Simulation summary

Compound; System; Method; Remark; Result
V at the Mo Σ3 (111) symmetric tilt GB with [1-10] tilt axis (bcc); one solute atom per 0.69 nm²; r2SCAN; not checked against measurements; free surface segregation energy E_seg (bulk Mo substitutional reference, as-cleaved solute site, exothermic negative) 0.21 eV
Mo(110)/BCC Ta(110) coincidence interface doped with Pd; one solute atom per 0.63 nm², matched at 9:8 surface cells, rotated by 19.5°, Ta strained by 1.1% and 1.1%; r2SCAN; "not checked against measurements; an idealized interface, with no sites tried inside the Ta; an atom of the conductor has entered the other material"; E_seg^FS (solute on the Ta fracture surface vs. substitutional in bulk Mo, negative if bound) -3.11 eV
S at the coincidence interface of Mo(110) with Ta-terminated WC-type TaN(0001); one solute atom per 1.05 nm², matched at 15:14 surface cells, rotated by 0.4°, TaN strained by 1.4% and -0.7%; r2SCAN; "not checked against measurements; an idealized interface, with no sites tried inside the TaN; the host has moments that may be an artifact"; free-surface segregation energy of a solute from a substitutional site in bulk Mo to the Mo fracture surface (negative if bound) -4.69 eV
Zr at the Mo(110)/β-Si3N4(0001) coincidence interface; one solute atom per 1.05 nm², matched at 15:2 surface cells, rotated by 19.5°, Si3N4 strained by 3.6% and 1.5%; r2SCAN; "not checked against measurements; an idealized interface, with no sites tried inside the Si3N4; the fracture surfaces are metastable"; free-surface segregation energy of a solute from a substitutional site in bulk Mo to the Mo fracture surface (negative if bound) -1.12 eV